First-principles data

With HSE06, we obtain for Cs3RbCd4O2Se4 (P1) a mixing energy relative to Cs2Cd2OSe2 and Rb2Cd2OSe2 in the C2/m structure of 1.445 meV per atom.